DFT results

| Crystal | Symmetry | Case | Functional | Result |
|---|---|---|---|---|
| iron nitride (Fe₃N₂) | I4/mmm | moments aligned ferromagnetically | PBEsol | density of states within about 0.4 eV of the Fermi level 0.940 states/eV per atom; spin polarisation near the Fermi level -34.40 %; largest spin moment on one atom 2.127 μB |
| iron bismuth oxide (FeBiO₄) | I4₁/a | pressure: 6 GPa | PBEsol | density of states within about 0.4 eV of the Fermi level 0.402 states/eV per atom; spin polarisation near the Fermi level 51.33 %; largest spin moment on one atom 2.186 μB |
| Ta-Nb-Mo compound Ta₅NbMo₆ | Immm | -4.5% (100) biaxial strain, out-of-plane dimension fixed | PBEsol | density of states within about 0.4 eV of the Fermi level 0.584 states/eV per atom; energy relative to the unstrained cell 131.5 meV/atom; mean in-plane stress, positive in tension -31.59 GPa |
| Cu2PtNiAl4 | Pmmm | - | optPBE-vdW | density of states within about 0.4 eV of the Fermi level 0.247 states/eV per atom |
| AsS | Cmc21 | - | r2SCAN+rVV10 | density of states within about 0.4 eV of the Fermi level 0.392 states/eV per atom |
| Pu2C3-type diyttrium tricarbide | - | [001] axis strained uniaxially by +2.4% | r2SCAN | density of states within about 0.4 eV of the Fermi level 0.338 states/eV per atom; energy relative to the unstrained cell 5.346 meV/atom; uniaxial stress, positive in tension 5.053 GPa |
| ordered GeS₀.₅Se₁.₅ | P-1 | - | rev-vdW-DF2 | density of states within about 0.4 eV of the Fermi level 0.417 states/eV per atom |
| Mn-Pd-Pt compound MnPd₄Pt | C2/m | biaxial ε∥ = +3%, (001) plane | PBEsol+SOC | density of states within about 0.4 eV of the Fermi level 1.078 states/eV per atom; largest spin moment on one atom 3.860 μB; largest orbital moment on one atom, in size 0.032 μB |